Computed values

γ-MoC, (0001) biaxial strain, ε = -1% / WC+SOC / theoretical band gap 0.00 eV; vs experiment: unstrained MoC (phase not stated): band gap 0 eV (a metal, no gap)
Sc4RuIr3 (I4/mmm) / DFT-PBEsol / second-order elastic constant C33 293.0 GPa / second-order elastic constant C44 83.88 GPa / Poisson's ratio (Hill) 0.295 / polycrystalline longitudinal elastic wave velocity vl 5.128 km s⁻¹ / vt (polycrystal) 2.764 km s⁻¹ / Debye temperature ΘD from the average sound velocity 364.0 K
β-SrBr2 / rSCAN / theoretical Eg (direct) 4.970 eV
HfTiGe2Te2 (P4mm) / DFT-HSE06 / theoretical band gap 0.00 eV
SiGe4C (I-4m2), at a pressure of 3 GPa / DFT-HSE06 / volume 17.8 Å³/atom
rock-salt BaO (Fm-3m), +2.4% uniaxial strain along [001], other dimensions held / DFT-r2SCAN / E_strained − E_unstrained 4.594 meV per atom / uniaxial tensile stress (negative in compression) 2.725 GPa
LaSc3O6 (R3) / HLE16 / mean high-frequency relative permittivity 4.971 / mean long-wavelength refractive index 2.229 / Δn (ne − no) -0.115
Ag2Rh3Zn (P4/mmm) / DFT-r2SCAN / density ρ 10.98 g/cm^3 / average nearest-neighbour interatomic distance 2.680 Å / a-axis lattice constant 2.764 Å / cell parameter along the c axis 11.68 Å / ⟨d⟩ from the Rh site to its 12 NNs 2.762 Å
Ba5In (P4/mmm), (100) biaxial strain, ε = -2.4% / DFT-HSE06 / lowest optical phonon frequency at Γ (imaginary shown as negative) 22.02 cm^-1
hcp Ti, +1% [11-20] uniaxial strain / TM / mean density of states in a window of roughly ±0.2 eV centred on EF 1.041 states/eV per atom / average electron speed at the Fermi level 2.856 10⁵ m/s / E_strained − E_unstrained 0.521 meV per atom / uniaxial tensile stress (negative in compression) 1.458 GPa
RaAl2Br6 (R3) / LAK (remark: doubtful) / hole effective mass (harmonic mean over directions) 2.109 m_e
CsKAuAs (Ama2) / HSEsol+SOC / volume 32.5 Å³/atom
V2SnPtS8 (P3m1) / PBEsol+DMFT / maximum PM-phase persistent d-shell moment 0.941 μ_B / highest instantaneous on-site magnetic moment of the d electrons 1.957 μ_B / m*/m_band 1.747
Bi2Sb2SSeTe4 (Cm), +2% uniaxial strain along [001], other dimensions held / r2SCAN+D3(BJ) / theoretical Eg (direct) 0.579 eV
CsLiS2 (Imm2) / DFT-PBEsol / enthalpy of formation -0.87 eV per atom
MnHfF6 (R-3), lattice fixed to that of MnTiF6 / DFT-HSE06 / magnetic moment per atom 0.62 μB/atom